[r2SCAN] Ni8Ta5 (R-3m), (10-11) face, 8.1 Å film: work function = 4.58 eV
[PBEsol] GaNiV (P-6m2), (11-20) face, 8.1 Å film: work function = 4.79 eV
[r2SCAN] AlGaHf (P4/nmm), (1 0 0) face, 3.8 Å film: work function = 4.17 eV
[r2SCAN] Nb3Ru, (010)-oriented film, about 9 Å thick ({110} on the underlying cubic axes), with Mo for the outermost Nb: work function = 4.54 eV
[PBEsol] MnRu6V5 (Cmmm), (0 1 0) face, 18.9 Å film (remark: not the ground state): work function = 4.88 eV
[HSE06] Al2NiY (Cmmm), (1 0 0) face, 4.2 Å film: work function = 3.74 eV
[HSEsol] Hf6Sn2Zn, (10-10)-oriented film, about 13 Å thick (on the ordered crystal's own axes), with Sb for the outermost Sn: work function = 3.94 eV
[optB88-vdW] Ti2GaC (R3m), (11-20) surface, 7.6 Å film: work function = 3.12 eV
[PBEsol] Cl4KOOs, Cs at the K position in a sheet, 1 in 4: work function = 6.57 eV
[HSE06] CuNi5 (P4/mmm), (1 0 1) face, 4.8 Å film (remark: doubtful): work function = 4.19 eV
[r2SCAN+rVV10] LiP (P21/c), (010) surface, 7.4 Å film: work function = 4.39 eV
[r2SCAN] RuV7 (I4/mmm), (1 0 0) face, 10.5 Å film: work function = 4.79 eV
[HSE06] MoGeO2 (R-3m), (11-20) surface, 5.6 Å film: work function = 4.33 eV
[PBEsol] C2Nb2Zr, (100)-oriented film, about 10 Å thick (on the ordered crystal's own axes): work function = 3.51 eV
[PBEsol] Be6NiZn (R-3m), (11-20) face, 7.3 Å film: work function = 5.02 eV
[PBEsol] CoCuSn2 (P-3m1), (10-10) face, 3.4 Å film: work function = 4.46 eV